Computed values

Sn3Si2C in I-4m2 by SevenNet-l3i5 (machine-learned potential) -> lowest optical-branch frequency at the BZ center (negative for an imaginary mode) 74.29 cm^-1
indium monotelluride in R3m, on the lattice of InSe by PBE+D3(BJ) -> lowest optical-branch frequency at the BZ center (negative for an imaginary mode) 35.63 cm^-1
barium tetrafluorostannate in P4/nmm by PBE+D3(BJ) -> lowest optical-branch frequency at the BZ center (negative for an imaginary mode) 35.66 cm^-1, relative permittivity εr (electronic contribution, averaged over directions) 3.163, polarization-averaged long-wavelength refractive index 1.778, linear birefringence (e-ray index minus o-ray index) -0.108
Tl2CdGeTe4 in I-42m, -2% uniaxial strain along [001] by PBE -> lowest optical-branch frequency at the BZ center (negative for an imaginary mode) 19.20 cm^-1
B3N2As in Cm by GFN1-xTB (tight binding) -> lowest optical-branch frequency at the BZ center (negative for an imaginary mode) 248.5 cm^-1
ZnSiN2 in R3m by PET-OMat-S+D3(BJ) (machine-learned potential) -> lowest optical-branch frequency at the BZ center (negative for an imaginary mode) 171.1 cm^-1
HfScTi2Si4 in Pm by PET-OMAD-S (machine-learned potential) -> lowest optical-branch frequency at the BZ center (negative for an imaginary mode) 140.0 cm^-1
H4MgZnO4 in C2/m by r2SCAN+D3(BJ) -> lowest optical-branch frequency at the BZ center (negative for an imaginary mode) 151.1 cm^-1